First-principles data

Compound, Space group, Method, Depairing current density without defects [MA/cm²]
Hf2N, Pnnm, "derived from Eliashberg theory (on r2SCAN's linear response, with PBEsol's spin-orbit correction)", 2.1
Hf2ScN3, P-3m1, "derived from Eliashberg theory (on r2SCAN's linear response, with PBEsol's spin-orbit correction)", 44
Sn5AuAs4, I4/mmm, "derived from Eliashberg theory (on r2SCAN's linear response, with PBEsol's spin-orbit correction)", 45
rock-salt thorium mononitride, -, "derived from Eliashberg theory (on r2SCAN's linear response, with PBEsol's spin-orbit correction)", 97.2
Hf4Zn2O, C2/m, "derived from Eliashberg theory (on r2SCAN's linear response, with PBEsol's spin-orbit correction)", 28.5
HfSiAs, P4/nmm, "derived from Eliashberg theory (on r2SCAN's linear response, with PBEsol's spin-orbit correction)", 5.3
tin triphosphide (SnP3), R-3m, "derived from Eliashberg theory (on r2SCAN's linear response, with PBEsol's spin-orbit correction)", 0.43